First-principles data

Compound, Symmetry, Functional, Remark, "E_mix (ref. GeSiO4 and SnSiO4, both F222) [meV atom⁻¹]"
SnGeSi2O8, "C2, monoclinic", DFT-PBE, doubtful: the cell and its end members may not have kept one structure, -1.382